{"compound": "Ca5O4(OH)2", "space_group": "P-3m1", "system": "scheme: MBD-FI, parts: layers", "method": "HSE06+MBD-FI (on r2SCAN+rVV10's structures, with its gain from restacking)", "exfoliation energy at the HSE06+MBD-FI level [meV/Å²]": 52.1}